H-decorated O dangling bond at an Hf–O–Hf site near the interface of monolayer WSe2 capped with amorphous HfO2, within non-crystalline HfO2, 1.1 Å from interface no. 1 / r²SCAN+rVV10 (remark: one site in one model; a lower structure may be missing; not checked against measurements) / binding energy (positive if bound) relative to interstitial H 5.3 Å into the amorphous HfO2 (Fermi level at the VBM of monolayer WSe2) 0.94 eV / binding energy (positive if bound) relative to interstitial H 5.3 Å into the amorphous HfO2 (Fermi level at mid-gap of monolayer WSe2) 0.94 eV / binding energy (positive if bound) relative to interstitial H 5.3 Å into the amorphous HfO2 (Fermi level at the CBM of monolayer WSe2) 0.65 eV